DFT results

Crystal	System	Method	Remark	Magnetic moment of the Mn solute [μB]
Mn_Sc at the Σ11 (113)[11̄0] STGB in L1₂ Al₃Sc	segregant areal density 0.9 nm^-2	DFT-LDA	-	2.52
Mn-for-Ni substitution at the (011) twin boundary of MnP-structure NiSi	segregant areal density 3.01 nm^-2	DFT-LDA	the functionals differ on the solute's moment	0.00